Ni(TaₓSb₁₋ₓ)₂O₆ (x = 0.75) (P4₂/mnm), disordered solid solution / r²SCAN+U / heat of formation: -2.50 eV per atom
ferroelectric orthorhombic hafnium dioxide, Y on the Hf site (Y_Hf), growth conditions giving the lowest defect formation energy / r²SCAN with HSE06 band edges / formation energy for E_F in the middle of the band gap: -0.18 eV